Q: What does r²SCAN+rVV10 give for Sr2IrSnN2 in No. 47?
A: The density of states within about 0.2 eV of the Fermi level is 0.235 states/eV per atom.